Computed values

r²SCAN gives Hf substituting for Zr in Zr2Ni2GeSb (space group Fdd2) (1 in 8) a density of states within about 0.4 eV of the Fermi level of 0.385 states/eV per atom.
GGA-PBEsol predicts that Pt at the Fe position (Pt_{Fe}) (next to 8 Fe) in Fe₃Ge (space group Fm3̄m, cubic) (16.7% Pt substitution) has a density of states within about 0.4 eV of the Fermi level of 0.805 states/eV per atom, a spin polarisation near the Fermi level of -27.80 %, a net spin moment of the cell of 11.05 μB and a largest spin moment on one atom of 2.346 μB.
r²SCAN gives Sr2CuZn7 (space group C222) a density of states within about 0.4 eV of the Fermi level of 0.477 states/eV per atom.
GGA-PBEsol gives Al substituting for Fe in FePdNi2N (space group P4/mmm) (1 in 6) a density of states within about 0.4 eV of the Fermi level of 0.920 states/eV per atom, a spin polarisation near the Fermi level of -43.10 %, a net spin moment of the cell of 19.26 μB and a largest spin moment on one atom of 2.597 μB.
r²SCAN gives Nb₂C (space group P3̄m1, trigonal) a density of states within about 0.4 eV of the Fermi level of 0.407 states/eV per atom.
HSE03 predicts that Be at the Ni position (Be_{Ni}) in awaruite (Ni₃Fe) (1 in every 24 substituted) has a density of states within about 0.4 eV of the Fermi level of 0.278 states/eV per atom, a spin polarisation near the Fermi level of -17.57 % and a largest spin moment on one atom of 3.495 μB.
r²SCAN predicts that HfZr₃SiC₂ (space group Cmcm, orthorhombic) has a density of states within about 0.4 eV of the Fermi level of 0.430 states/eV per atom, a shear modulus (Hill average) of 105.8 GPa, a Young's modulus (Hill average) of 263.3 GPa, an energy of mixing from Zr4SiC2 and Hf4SiC2 in the Cmcm structure of 4.715 meV/atom, a Poisson's ratio (Hill average) of 0.245 and a longitudinal speed of sound in a polycrystal of 6.469 km/s.
GGA-PBEsol predicts that Mo2AlC (space group R3m) has a density of states within about 0.4 eV of the Fermi level of 0.578 states/eV per atom.
SOGGA gives Te at the Ir position (Te_{Ir}) in Ba₂IrO₄ (space group I4/mmm, tetragonal) (1 in every 5 substituted) a density of states within about 0.4 eV of the Fermi level of 0.390 states/eV per atom.
HSE06 gives a neutral missing Mn atom (v_{Mn}) in MgMnSi (space group P4/nmm, tetragonal) (24-atom supercell) a density of states within about 0.4 eV of the Fermi level of 0.314 states/eV per atom, a spin polarisation near the Fermi level of 7.23 %, a net spin moment of the cell of 20.95 μB and a largest spin moment on one atom of 3.239 μB.
TM predicts that In at the Au position (In_{Au}) (site 2 of 2) in TaAu₄ (space group C2/m, monoclinic) (1 in every 24 substituted) has a density of states within about 0.4 eV of the Fermi level of 0.635 states/eV per atom.
LDA predicts that Ag2IrF6 (space group P-31m) has a density of states within about 0.4 eV of the Fermi level of 0.662 states/eV per atom, a spin polarisation near the Fermi level of -35.82 % and a largest spin moment on one atom of 0.605 μB.